Simulation summary

Formula; Space group; System; Theory; CBM depth below vacuum [eV]
Cu₂AgPSe₄(101) slab; I4̄2m; a half layer of Ag termination above Se, from the bulk band edges; DFT (r2SCAN); 4.23